Calculations on CaScSn6 (P4/mmm) with r2SCAN yield an absorption of a small sphere in water (400 to 700 nm) of 9.9 μm²/μm³ and an absorption of a small sphere in water (700 to 1350 nm) of 2.2 μm²/μm³.

With r2SCAN, we obtain for LaScAl4 (R-3m) an absorption of a small sphere in water (400 to 700 nm) of 12 μm²/μm³ and an absorption of a small sphere in water (700 to 1350 nm) of 3.8 μm²/μm³.

Calculations on Pd5CuIn2 (Pbam) with r2SCAN yield an absorption of a small sphere in water (400 to 700 nm) of 19 μm²/μm³ and an absorption of a small sphere in water (700 to 1350 nm) of 3.7 μm²/μm³.

Calculations on SrMg7Zn5 (Imm2) with r2SCAN yield an absorption of a small sphere in water (400 to 700 nm) of 9.8 μm²/μm³ and an absorption of a small sphere in water (700 to 1350 nm) of 2.4 μm²/μm³.

With r2SCAN, we obtain for La3Ni4P4O2 (I4/mmm) an absorption of a small sphere in water (400 to 700 nm) of 23 μm²/μm³ and an absorption of a small sphere in water (700 to 1350 nm) of 9.9 μm²/μm³.

Calculations on ZrCu4Al8 (I4/mmm) with r2SCAN yield an absorption of a small sphere in water (400 to 700 nm) of 9.7 μm²/μm³ and an absorption of a small sphere in water (700 to 1350 nm) of 3.7 μm²/μm³.

Calculations on Zr4AlGe (I422) with r2SCAN yield an absorption of a small sphere in water (400 to 700 nm) of 16 μm²/μm³ and an absorption of a small sphere in water (700 to 1350 nm) of 5.8 μm²/μm³.

Calculations on Cu2IrGa (P4/mmm) with r2SCAN yield an absorption of a small sphere in water (400 to 700 nm) of 17 μm²/μm³ and an absorption of a small sphere in water (700 to 1350 nm) of 4.6 μm²/μm³.

With r2SCAN, we obtain for Sc4RhAu3 (Pmmm) an absorption of a small sphere in water (400 to 700 nm) of 26 μm²/μm³ and an absorption of a small sphere in water (700 to 1350 nm) of 7.9 μm²/μm³.

With r2SCAN, we obtain for ScMgZrZn (F-43m) an absorption of a small sphere in water (400 to 700 nm) of 17 μm²/μm³ and an absorption of a small sphere in water (700 to 1350 nm) of 5.5 μm²/μm³.

With r2SCAN, we obtain for MgIn8Ga6 (R-3) an absorption of a small sphere in water (400 to 700 nm) of 7.6 μm²/μm³ and an absorption of a small sphere in water (700 to 1350 nm) of 2.1 μm²/μm³.

Calculations on Sr2CaPt4Zn3 (P-4m2) with r2SCAN yield an absorption of a small sphere in water (400 to 700 nm) of 23 μm²/μm³ and an absorption of a small sphere in water (700 to 1350 nm) of 6.1 μm²/μm³.

Calculations on CaPt4Ga2 (P42/mnm) with r2SCAN yield an absorption of a small sphere in water (400 to 700 nm) of 15 μm²/μm³ and an absorption of a small sphere in water (700 to 1350 nm) of 5.1 μm²/μm³.

With r2SCAN, we obtain for W2RuIr5 (Amm2) an absorption of a small sphere in water (400 to 700 nm) of 5.9 μm²/μm³ and an absorption of a small sphere in water (700 to 1350 nm) of 3.1 μm²/μm³.

With r2SCAN, we obtain for NbV3C2 (Imma) an absorption of a small sphere in water (400 to 700 nm) of 13 μm²/μm³ and an absorption of a small sphere in water (700 to 1350 nm) of 5.0 μm²/μm³.

With r2SCAN, we obtain for Y2ZnGa (Fm-3m) an absorption of a small sphere in water (400 to 700 nm) of 12 μm²/μm³ and an absorption of a small sphere in water (700 to 1350 nm) of 3.6 μm²/μm³.

Calculations on Y5MgPd6 (Immm) with r2SCAN yield an absorption of a small sphere in water (400 to 700 nm) of 34 μm²/μm³ and an absorption of a small sphere in water (700 to 1350 nm) of 5.3 μm²/μm³.

Calculations on LaRh3SiB (Cmcm) with r2SCAN yield an absorption of a small sphere in water (400 to 700 nm) of 14 μm²/μm³ and an absorption of a small sphere in water (700 to 1350 nm) of 4.1 μm²/μm³.

Calculations on LaPt3AuB (P6/mmm) with r2SCAN yield an absorption of a small sphere in water (400 to 700 nm) of 17 μm²/μm³ and an absorption of a small sphere in water (700 to 1350 nm) of 5.4 μm²/μm³.

With r²SCAN+U, we obtain for BiCu3Ni4O12 (Im-3) an absorption of a small sphere in water (400 to 700 nm) of 18 μm²/μm³ and an absorption of a small sphere in water (700 to 1350 nm) of 12 μm²/μm³.

With r2SCAN, we obtain for Y3Cu8Zn3 (Immm) an absorption of a small sphere in water (400 to 700 nm) of 23 μm²/μm³ and an absorption of a small sphere in water (700 to 1350 nm) of 3.6 μm²/μm³.

With r2SCAN, we obtain for Sr4YTi3O12 (Im-3m) an absorption of a small sphere in water (400 to 700 nm) of 0.25 μm²/μm³ and an absorption of a small sphere in water (700 to 1350 nm) of 1.5 μm²/μm³.

With r2SCAN, we obtain for ZrGaGe (Cmcm) an absorption of a small sphere in water (400 to 700 nm) of 9.5 μm²/μm³ and an absorption of a small sphere in water (700 to 1350 nm) of 6.0 μm²/μm³.

Calculations on HoPdIn (P-62m) with r2SCAN yield an absorption of a small sphere in water (400 to 700 nm) of 17 μm²/μm³ and an absorption of a small sphere in water (700 to 1350 nm) of 6.5 μm²/μm³.

Calculations on Sr5Pd3 (I4/mcm) with r2SCAN yield an absorption of a small sphere in water (400 to 700 nm) of 31 μm²/μm³ and an absorption of a small sphere in water (700 to 1350 nm) of 8.0 μm²/μm³.

With r2SCAN, we obtain for Sr3Pd3Cu2 (Cmcm) an absorption of a small sphere in water (400 to 700 nm) of 23 μm²/μm³ and an absorption of a small sphere in water (700 to 1350 nm) of 8.6 μm²/μm³.

With r2SCAN, we obtain for SrMg8Ag4 (I4/mmm) an absorption of a small sphere in water (400 to 700 nm) of 22 μm²/μm³ and an absorption of a small sphere in water (700 to 1350 nm) of 2.0 μm²/μm³.

Calculations on Cu2Zn8Al (C2/m) with r2SCAN yield an absorption of a small sphere in water (400 to 700 nm) of 9.3 μm²/μm³ and an absorption of a small sphere in water (700 to 1350 nm) of 1.4 μm²/μm³.

Calculations on Ti6Ga5Al (C2/m) with r2SCAN yield an absorption of a small sphere in water (400 to 700 nm) of 15 μm²/μm³ and an absorption of a small sphere in water (700 to 1350 nm) of 6.6 μm²/μm³.

Calculations on La2Ir2Cu (Immm) with r2SCAN yield an absorption of a small sphere in water (400 to 700 nm) of 12 μm²/μm³ and an absorption of a small sphere in water (700 to 1350 nm) of 5.8 μm²/μm³.

With r2SCAN, we obtain for Zr2AuZn (P4/mmm) an absorption of a small sphere in water (400 to 700 nm) of 21 μm²/μm³ and an absorption of a small sphere in water (700 to 1350 nm) of 5.5 μm²/μm³.

Calculations on TiVMoMn (F-43m) with r2SCAN yield an absorption of a small sphere in water (400 to 700 nm) of 9.6 μm²/μm³ and an absorption of a small sphere in water (700 to 1350 nm) of 4.7 μm²/μm³.